DFT results

| Crystal | Space group | Theory | Remark | Result |
|---|---|---|---|---|
| hexagonal Hf3NiRh2Al3 | P-62m | r²SCAN | - | electrons per atom (filled shells, Hf 5d) 3.0; band centre from the Fermi level (filled shells, Hf 5d) -2.66 eV; electrons per atom (filled shells, Ni 3d) 8.9; band centre from the Fermi level (filled shells, Ni 3d) -2.31 eV; electrons per atom (filled shells, Rh 4d) 8.3; band centre from the Fermi level (filled shells, Rh 4d) -3.18 eV |
| orthorhombic V6MoRu | Amm2 | r²SCAN | - | wavelength (dip in reflectance) 430 nm; reflectance (dip in reflectance) 56 % |
| orthorhombic K2PdS2 | Immm | r²SCAN shifted to the HSE06 gap | - | calculated onset above band gap 0.62 eV; onset of direct absorption at 10 per μm 3.08 eV; direct absorption at 589 nm 0.00 per μm; efficiency of an ideal solar cell 0.5 μm thick by direct absorption 4.6 % |
| InGaS3 | Cmc21 | r²SCAN+rVV10 | - | elastic constant (C11) 118 GPa; elastic constant (C12) 21.2 GPa; elastic constant (C13) 31.6 GPa; elastic constant (C22) 40.6 GPa; elastic constant (C23) 12.2 GPa; elastic constant (C33) 128 GPa |
| monoclinic FePd2Se6 | C2/m | r²SCAN+rVV10 | - | electrons per atom (filled shells, Fe 3d) 6.5; band centre from the Fermi level (filled shells, Fe 3d) -3.01 eV; electrons per atom (filled shells, Pd 4d) 8.7; band centre from the Fermi level (filled shells, Pd 4d) -4.13 eV; electrons per atom (filled shells, Se 4p) 4.3; band centre from the Fermi level (filled shells, Se 4p) -3.27 eV |
| tetragonal Zr10MoBi5 | I422 | r²SCAN | - | states at Fermi level with spin-orbit coupling 0.81 per eV per atom |
| orthorhombic scandium monoselenide (ScSe) | Cmcm | r²SCAN+rVV10 | elastically unstable | elastic constant (C11) 167 GPa; elastic constant (C12) 16.2 GPa; elastic constant (C13) 59.4 GPa; elastic constant (C22) 36.3 GPa; elastic constant (C23) 21.8 GPa; elastic constant (C33) 165 GPa |
| monoclinic Ni3OF5 | P2/m | r²SCAN+U | - | mean Bader basin volume (Ni) 8.6 Å³; mean Bader basin volume (O) 12.3 Å³; mean Bader basin volume (F) 12.2 Å³ |
| tetragonal Ca2NiIr3As4 | P-4m2 | r²SCAN | - | colour CIELAB (L*) 73; colour CIELAB (a*) 4; colour CIELAB (b*) 7; colour CIELAB (C*) 8 |
| tetragonal Zr2Pd9In | P4/mmm | r²SCAN | - | reflectance (450 nm) 65 %; reflectance (550 nm) 63 %; reflectance (633 nm) 60 %; reflectance (650 nm) 60 % |
| orthorhombic Bi2Ga2Cr2O9 | Pbam | r²SCAN+U | - | energy of formation -2.00 eV per atom |
| monoclinic CdMoO2(PO4) | P21/c | r²SCAN+U | - | electron mass (along a) 18 m_e; electron mass (along b) 50 m_e |